DFT results

compound	space group	system	functional	VBM depth below vacuum [eV]	observed
ScZnAlO4	R3m	(11-20) surface, 4.9 Å film	PBEsol	5.9	-
zinc-blende AlAs	F-43m	(110) surface, 12.2 Å film	vdW-DF-C09	5.3	AlAs (F-43m): ionisation energy 6 eV
4H-ZnS (10-10) surface	P63mc	film 6.7 angstroms in thickness	PBEsol+D3	6.1	ZnS (phase not stated): ionisation energy 7.5 eV (photothreshold)
CdZnSSe	R3m	(11-20) surface, 12.0 Å film	r2SCAN+D3(BJ)	5.9	-